Computed values

formula	system	method	remark	result
Ga$_2$O$_3$ (amorphous)	O atom (bonded to 3 Ga; 3.15 Å from the defect) at an O vacancy (charge +2; the missing O was bonded to 3 Ga; nearest metals Ga at 2.4 Å, Ga at 2.5 Å, Ga at 2.6 Å, Ga at 3.5 Å and Ga at 3.5 Å)	HSE06 on r2SCAN geometries	such values missed their lab check; a learned potential made the glass; includes a lasting rearrangement of the glass	¹⁷O C_Q 6.29 MHz
a-In–Ga–Zn–O with cation ratio In:Ga:Zn = 4:2:3	O atom (bonded to 1 In and 2 Zn at 1.86 to 2.02 Å), quenched structure 4, no defects	LAK on r2SCAN geometries	such values missed their lab check; a learned potential made the glass	¹⁷O C_Q 4.70 MHz
InGaZnO$_4$ (amorphous)	O atom (bonded to 1 Ga and 3 Zn; 2.74 Å from the defect) at an O vacancy (charge +2; the missing O was bonded to 1 In, 1 Ga and 1 Zn; nearest metals In at 2.1 Å, Zn at 2.2 Å, Ga at 2.4 Å, Zn at 2.9 Å and Zn at 3.0 Å)	r²SCAN	such values missed their lab check; a learned potential made the glass	¹⁷O C_Q -3.19 MHz; EFG asymmetry parameter η 0.26
amorphous In-Zn oxide (In:Zn = 1:2)	O atom (bonded to 2 In and 2 Zn at 2.02 to 2.16 Å), defect-free, quenched sample 1	r2SCAN with semicore states	such values missed their lab check; a learned potential made the glass	¹⁷O C_Q 1.74 MHz
a-In–Ga–Zn–O with cation ratio In:Ga:Zn = 2:1:2	O atom (bonded to 2 Ga and 1 Zn; 3.62 Å from the defect) at interstitial H (charge +1; as a hydroxyl; nearest metals Ga at 2.4 Å, In at 2.4 Å, In at 2.7 Å, Zn at 2.8 Å and Zn at 3.0 Å)	HSE06 on r2SCAN geometries	such values missed their lab check; a learned potential made the glass	¹⁷O C_Q 4.78 MHz
a-In–Ga–Zn–O with cation ratio In:Ga:Zn = 3:1:2	O atom (bonded to 1 In, 1 Ga and 2 Zn at 1.91 to 2.13 Å), quenched structure 2, no defects	LAK on r2SCAN geometries	such values missed their lab check; a learned potential made the glass	¹⁷O C_Q -2.01 MHz
amorphous oxide of In and Zn in the atomic ratio 1:3	O atom (bonded to 2 In and 2 Zn; 2.66 Å from the defect) at interstitial H (charge +1; as a hydroxyl; nearest metals Zn at 2.3 Å, In at 2.5 Å, Zn at 2.7 Å, Zn at 2.7 Å and Zn at 2.8 Å)	HSE06 on r2SCAN geometries	such values missed their lab check; a learned potential made the glass; includes a lasting rearrangement of the glass	¹⁷O C_Q 1.89 MHz
amorphous In-Ga-Zn oxide (In:Ga:Zn = 1:1:2)	O atom (bonded to 1 In and 2 Ga; to 1 In, 2 Ga and 1 Zn without the defect; 3.00 Å from the defect) at interstitial H (charge +1; as a hydroxyl; nearest metals Zn at 2.3 Å, Zn at 2.6 Å, Zn at 2.6 Å, In at 2.7 Å and In at 2.8 Å)	LAK on r2SCAN geometries	such values missed their lab check; a learned potential made the glass	¹⁷O C_Q 3.70 MHz
amorphous Ga-Zn oxide (Ga:Zn = 1:1)	O atom (bonded to 2 Ga and 1 Zn; 3.04 Å from the defect) at an O vacancy holding one H (charge -1; as H on metal; the missing O was bonded to 2 Ga and 2 Zn; nearest metals Ga at 1.5 Å, Ga at 1.6 Å, Zn at 1.9 Å, Zn at 2.4 Å and Zn at 2.9 Å)	HSE06 on r2SCAN geometries	such values missed their lab check; a learned potential made the glass; metals trap two of the electrons, and in HSE06 such forms are almost never as stable as charge +1	¹⁷O C_Q 5.35 MHz
amorphous oxide of In and Ga in the atomic ratio 1:2	O atom (bonded to 1 In and 2 Ga; 3.33 Å from the defect) at interstitial H (charge -1; as a hydroxyl; nearest metals In at 2.6 Å, In at 2.7 Å, Ga at 2.9 Å, Ga at 3.0 Å and Ga at 3.2 Å)	r²SCAN	such values missed their lab check; a learned potential made the glass; metals trap two of the electrons, and in HSE06 such forms are almost never as stable as charge +1; includes a lasting rearrangement of the glass	¹⁷O C_Q 4.99 MHz; EFG asymmetry parameter η 0.47
amorphous In-Ga-Zn oxide (In:Ga:Zn = 5:1:3)	O atom (bonded to 1 In, 1 Ga and 2 Zn at 1.87 to 2.31 Å), defect-free, quenched sample 4	LAK on r2SCAN geometries	such values missed their lab check; a learned potential made the glass	¹⁷O C_Q 3.50 MHz
amorphous In-Ga-Zn oxide (In:Ga:Zn = 3:2:1)	O atom (bonded to 2 Ga and 1 Zn at 1.83 to 2.03 Å), defect-free, quenched sample 2	HSE06 on r2SCAN geometries	such values missed their lab check; a learned potential made the glass	¹⁷O C_Q 5.38 MHz
amorphous oxide of In and Ga in the atomic ratio 3:1	O atom (bonded to 4 In; 3.73 Å from the defect) at interstitial H (charge -1; as H on metal; nearest metals In at 1.8 Å, In at 1.9 Å, Ga at 2.8 Å, Ga at 3.2 Å and In at 3.5 Å)	r²SCAN	such values missed their lab check; a learned potential made the glass; usually not the lowest form at this charge	¹⁷O C_Q 2.58 MHz; EFG asymmetry parameter η 0.70
amorphous oxide of In and Zn in the atomic ratio 2:1	O atom (of a hydroxyl; neighbours In at 2.14 Å (which has 6 O), In at 2.17 Å (6 O); H at 0.976 Å; 0.98 Å from the defect) at interstitial H (charge -1; as a hydroxyl; nearest metals In at 2.5 Å, In at 2.8 Å, In at 2.8 Å, In at 3.1 Å and In at 3.4 Å)	LAK on r2SCAN geometries	such values missed their lab check; a learned potential made the glass; metals trap two of the electrons, and in HSE06 such forms are almost never as stable as charge +1; includes a lasting rearrangement of the glass	¹⁷O C_Q -5.86 MHz; EFG asymmetry parameter η 0.73
a-In–Ga–Zn–O with cation ratio In:Ga:Zn = 1:3:2	O atom (bonded to 2 Ga and 1 Zn; 2.84 Å from the defect) at an O vacancy holding one H (charge -1; as H on metal; the missing O was bonded to 3 Ga; nearest metals Ga at 1.4 Å, In at 2.1 Å, Zn at 2.4 Å, Ga at 3.3 Å and Ga at 3.4 Å)	r²SCAN	such values missed their lab check; a learned potential made the glass; metals trap two of the electrons, and in HSE06 such forms are almost never as stable as charge +1	¹⁷O C_Q 5.32 MHz; EFG asymmetry parameter η 0.30
a-In–Ga–Zn–O with cation ratio In:Ga:Zn = 2:2:1	O atom (bonded to 3 In at 2.13 to 2.29 Å), quenched structure 8, no defects	r²SCAN	such values missed their lab check; a learned potential made the glass	¹⁷O C_Q 4.05 MHz; EFG asymmetry parameter η 0.57